Calculations on Co(CO)₂/Co(0001) with rev-vdW-DF2 yield a shortest bond from adsorbate Co to surface Co of 2.30 Å, a shortest bond from adsorbate C to surface Co of 1.83 Å, a longest Co-C bond length within the adsorbate of 2.34 Å, a longest C-O bond length within the adsorbate of 1.26 Å and a Co-O bond length within the adsorbate of 1.95 Å.
With rev-vdW-DF2, we obtain for the Co(CH₃N(CH₂)CH₂CH₂N(CH₃)CH₃) adspecies on (110)-oriented CoAl ending in a mixed Al/Co layer a shortest bond from adsorbate Co to surface Co of 2.28 Å, a shortest bond from adsorbate Co to surface Al of 2.40 Å, a shortest bond from adsorbate C to surface Co of 2.09 Å, a shortest bond from adsorbate C to surface Al of 2.44 Å, a shortest bond from adsorbate H to surface Co of 1.77 Å and a C-H bond length within the adsorbate of 1.17 Å.